Calculated properties

Nb(N(CH3)2)5(g) + H2O2(g) → Nb(N(CH3)2)4(OOH)(g) + HN(CH3)2(g) was studied in ωB97X-D3(BJ), where its newly formed Nb–O bond distance in product 1 equals 2.01 Å, its Mayer's bond order for the new niobium-oxygen bond in the first-listed product equals 1.09, its Hirshfeld charge q(Nb) in the first product equals 0.84 e, its d(H–N) of the new bond in the second product equals 1.01 Å and its Mayer bond order (MBO) of the newly formed H–N bond in the second product equals 0.98.